{"formula": "PtCu₃", "sg": "Pm3̄m", "xc": "GGA-PBE", "lattice constant a [Å]": 3.729, "lab value": "a = 3.682 Å (ordered Cu3Au type)"}
{"formula": "BaLa₂In₂Se₇", "sg": "Pbam", "xc": "HSEsol", "lattice constant a [Å]": 12.033, "b-axis lattice constant [Å]": 12.850, "length of lattice vector c [Å]": 4.174}
{"formula": "L12 Pd₃Pb", "xc": "r²SCAN+D3", "lattice constant a [Å]": 4.045, "lab value": "a = 4.021 Å (Cu3Au type, alloy in Pd3Pb + Pd3Pb2 two-phase field, X-ray diffraction)"}
{"formula": "monoclinic WO2", "sg": "P21/c", "xc": "MS2", "lattice constant a [Å]": 5.565, "b-axis lattice constant [Å]": 4.905, "length of lattice vector c [Å]": 5.662, "beta [°]": 120.97, "lab value": "a = 4.86, c = 2.77 Å (distorted rutile, rutile-type subcell of distorted form, on the paper's own axes)"}